* 3C-SiC, iron substituting for silicon (Fe_Si), in its lowest form at each charge: HSE06 (remark: not checked against measurements) relaxation volume in charge state 0 3.3 Å³, dE_f/dε for biaxial strain in the (001) plane, tension positive, q = 0 -63 meV/%, strain derivative of the defect formation energy for uniaxial stress along [110] (tensile strain positive), charge state 0, minimum over defect orientations -56 meV/%, maximum ∂E_form/∂ε over orientations, uniaxial tension along [110] with lateral relaxation, charge state 0 -10 meV/%
* gaseous InMe2(OiPr): PBE0-D3(BJ) In-C bond length (central atom to ligand) 2.145 Å, In-O bond length (central atom to ligand) 2.009 Å, q(In) of the central atom, IAO 1.10 e, Bader partial charge on the In centre 1.39 e
* loss of one I atom from adsorbed AlClI3 to the surface, forming AlClI2* and I*, on Al-terminated Al3Ti(110): RPBE//rev-vdW-DF2 (remark: a bond is so stretched that an adsorbate may be little more than its pieces; further bonds break past the saddle) activation energy from the adsorbed reactant 0.00 eV
* non-crystalline SiO2 with 4.1 surface OH groups per square nanometer, tricarbonyl(trimethylenemethane)ruthenium adsorbed on a full inhibitor layer of (3-aminopropyl)triethoxysilane (bound by APTES + H* → SiC7H18NO2* + C2H6O; 1.4 per nm²), less one molecule per cell,, 1.45 nm² cell: r2SCAN+rVV10 (remark: not checked against measurements; one patch of a glass that a learned potential made; the slab has a lower form) molecular E_ads, negative for exothermic adsorption -0.79 eV
* the reaction Ir(CH2CHCH2)* + O* → Ir(CH2CHCH)* + OH* on Ir(211): rev-vdW-DF2 (remark: this method puts whole depositions too far uphill) reaction energy with each species adsorbed separately -0.04 eV
* Ru (space group P63/mmc), adsorbed atomic Cl on the (0001) surface, unreconstructed, with the A step (close-packed, with a square microfacet), on the vicinal (01-19) surface with terraces 10.5 Å wide on average, between A and B steps in turn, one Cl per 8.1 Å of step: RPBE on rescaled PBEsol geometries (remark: not checked against measurements) energy gain on moving from the preferred terrace site to the preferred step site (positive if more stable at the step) 0.37 eV, change in step energy per unit length on moving Cl from the terrace to the step -45 meV/Å, dilute-limit Boltzmann estimate of log10(best step site occupancy/best terrace site occupancy) at 25 °C 6.3, dilute-limit Boltzmann estimate of log10(best step site occupancy/best terrace site occupancy) at 200 °C 4.0, dilute-limit Boltzmann estimate of log10(best step site occupancy/best terrace site occupancy) at 400 °C 2.8
* tetragonal (P42/nmc) ZrO2:Sc with Sc at a cation-site fraction of 6.25% and compensating V_O at an O-site fraction of 1.56%, clamped to the polar phase's (001) plane at -3% biaxial strain, in its own lowest orientation, one quasi-random Zr30Sc2O63 cell: HSE06 on r2SCAN+rVV10 geometries (remark: not checked against measurements) computed band gap (counting any defect levels) 5.5 eV
* bare α-Al2O3(0001), band of the rock of CH3 bonded to N (the 3rd highest in wavenumber of 3 such; 2 modes per cell) at the reacting site after the step SiMe3(NMe2) → SiMe3* + NMe2*, 1.4 nm² cell: r2SCAN+rVV10 (remark: such values missed their lab check in r2SCAN+rVV10; the product may have lower forms) lowest harmonic normal-mode frequency within the band 1089 1/cm, position of the band's highest-lying mode in the harmonic approximation 1113 1/cm
* 5-layer stack of WSe2 in AbA BcB CbC BcB CaC stacking, sites lettered from the bottom, anions in capitals: r2SCAN+rVV10 (remark: not checked against measurements) Ev(Γ) vs. top-surface vacuum level -5.116 eV, projected weight of the highest-energy valence band state on layer 1 from the bottom 4 %, projected weight of the highest-energy valence band state on layer 2 from the bottom 22 %, projected weight of the highest-energy valence band state on layer 3 from the bottom 37 %, projected weight of the highest-energy valence band state on layer 4 from the bottom 29 %, projected weight of the highest-energy valence band state on layer 5 from the bottom 8 %
* InGaZnO4 (amorphous, low density, 5.53 g/cm³), O atom (of those within 4 Å) whose 1s level changes most at an O vacancy holding one H (charge +1): LAK on r2SCAN geometries (remark: such values missed their lab check; a learned potential made the glass; some sites aren't minima in HSE06; some sites include a lasting rearrangement of the glass) mean magnitude of the ¹⁷O quadrupolar coupling constant C_Q over 24 sites 3.61 MHz, 24-site minimum of the magnitude of C_Q = eQV_zz/h for O-17 1.06 MHz, upper end of the range of ¹⁷O C_Q magnitudes across 24 sites 6.29 MHz, site-to-site variation in the absolute ¹⁷O quadrupole coupling constant C_Q (1σ, 24 sites) 1.25 MHz, ¹⁷O NMR quadrupolar coupling magnitude abs(C_Q), averaged over the 4 sites with 3 O–In and 1 O–Zn bonds each 2.95 MHz, size of the quadrupole coupling C_Q of ¹⁷O (mean over the 5 sites where it's bonded to 1 In, 1 Ga and 1 Zn) 4.53 MHz
* amorphous GaZnO_x (Ga/Zn = 1/1), Ga atom (neighbours O at 1.79, 1.84 and 1.89 Å; H at 1.70 Å; nearest metal Zn at 2.90 Å; 1.7 Å from the defect) at an O vacancy holding one H (charge 0; as H on metal; the missing O was bonded to 2 Ga and 2 Zn; nearest metals Zn at 1.9 Å, Ga at 2.1 Å, Ga at 2.1 Å, Zn at 2.3 Å and Zn at 3.2 Å): LAK on r2SCAN geometries (remark: not checked against measurements; a learned potential made the glass; the isotropic part lacks core polarization; this form is never the stable one in HSE06) ⁶⁹Ga isotropic hyperfine coupling constant 29.0 MHz, ⁶⁹Ga hyperfine tensor principal component with the smallest absolute value 26.0 MHz, intermediate-magnitude ⁶⁹Ga A-tensor principal component 26.5 MHz, largest-magnitude ⁶⁹Ga A-tensor principal component 34.5 MHz
* diamond cubic Si (space group Fd-3m), Pd on Si's site, net spin 0 μB at charge +2 and 1 μB at charge +1: DD-r2SCAN (remark: such barriers missed their lab check, and real ones can be far lower) Marcus-theory energy barrier to electron capture, initial charge +2 2.02 eV, ΔEb for hole capture, q = +1 (classical, from potential energy curves along the configuration coordinate) 0.02 eV, ΔEb for h⁺ capture (Marcus), initial charge state +1 0.02 eV
* Co substituting for Si at the Σ3 (112)[1-10] symmetric tilt grain boundary in fluorite CoSi2, 0.96 solute atoms per nm²: LDA + Landauer transport (remark: the same calculation in r2SCAN missed its lab check on pure metals' clean boundaries; what a magnetic solute adds depends strongly on the functional; the functionals differ on the solute's moment; may not be converged) increase in resistance-area product over the clean boundary 0.020 fΩ m², RA 1.60 fΩ m², mean reflection coefficient for electrons 56.8 %, Landauer conductance per unit area 0.3542 ×10¹⁵ S/m²
* gaseous Ru(OH)2, name: dihydroxoruthenium: r2SCAN-D4//ωB97X-D3(BJ) (remark: not checked against measurements) ionisation energy (vertical) 8.82 eV, EA_vert 1.30 eV, electron affinity (adiabatic) 1.46 eV, VDE of the anion 1.56 eV
* polar orthorhombic (Pca21) HfO2 with Ti on 12.5% of the cation sites, (111) film at +2% biaxial strain, one quasi-random Hf28Ti4O64 cell, single domain, axis 1 the long one and 3 along the polarization as counted from fluorite: LDA (remark: not checked against measurements) piezoelectric coefficient e33 -2.71 C/m², piezoelectric coefficient e31 -4.68 C/m², piezoelectric coefficient e32 -2.96 C/m², piezoelectric coefficient e15 -0.73 C/m², piezoelectric coefficient e24 0.51 C/m²
* gaseous TiCp2Me2⁺, doublet, cation of: bis(cyclopentadienyl)dimethyltitanium: ωB97X-D3(BJ) Hirshfeld spin population on each cyclopentadienyl ligand 0.01, minimum stockholder (Hirshfeld) spin population summed over the atoms of one methyl ligand 0.00, maximum Hirshfeld α − β electron population of any one Me ligand 0.78